Simulation summary

LiSbS<sub>2</sub> (R-3, No. 148), (13-44) slab, top layer 0.333333 Li (out of LiSbS<sub>2</sub>), then Li<sub>0.666667</sub>SbS<sub>2</sub> (out of LiSbS<sub>2</sub>) and LiSbS<sub>2</sub> by r2SCAN meta-GGA → surface energy γ 0.3 J m-2
Ba3Fe2O5Te (P4/mmm), (101) surface, ending in half a plane of BaTe over O by r2SCAN meta-GGA → surface energy γ 0.7 J m-2
Fe<sub>3</sub>Al<sub>8</sub> (C2/c, No. 15), (10-1) slab, top layer 2 Al, then Al by r2SCAN meta-GGA → surface energy γ 1.6 J m-2
In<sub>2</sub>Cr<sub>3</sub>O<sub>8</sub> (C2/m, No. 12), (110) slab, top layer O, then O and In by r2SCAN meta-GGA → surface energy γ 1.2 J m-2
ThCo<sub>2</sub>Sn<sub>2</sub> (P4/nmm, No. 129), (100) slab, top layer ThCo<sub>2</sub>Sn<sub>2</sub>, then ThCo<sub>2</sub>Sn<sub>2</sub> by r2SCAN meta-GGA → surface energy γ 1.2 J m-2
La<sub>2</sub>IrIn<sub>8</sub> (P4/mmm, No. 123), (113) slab, top layer 2 In, then LaIn by r2SCAN meta-GGA → surface energy γ 0.8 J m-2
SnMoO<sub>4</sub> (I4<sub>1</sub>md, No. 109), (110) slab, top layer a half-occupied layer of O, then a half-occupied layer of O and SnMo by r2SCAN meta-GGA → surface energy γ 0.8 J m-2
SrCa<sub>3</sub>F<sub>8</sub> (Pm-3m, No. 221), (111) slab, top layer 4 F, then SrCa<sub>3</sub> by r2SCAN meta-GGA → surface energy γ 0.5 J m-2
WFeB (Pnma, No. 62), (210) slab, top layer B, then W by r2SCAN meta-GGA → surface energy γ 3.1 J m-2
BaGa<sub>2</sub>As<sub>2</sub> (P2<sub>1</sub>/c, No. 14), (121) slab, top layer Ga, then Ga and BaGaAs by r²SCAN+rVV10 → surface energy γ 0.6 J m-2
GdCBr (C2/m), (001) surface, ending in Br over Gd by r²SCAN+rVV10 → surface energy γ 0.1 J m-2
TiO(SO<sub>4</sub>) (Pnma, No. 62), (101) slab, top layer O, then 2 O and S by r2SCAN meta-GGA → surface energy γ 0.8 J m-2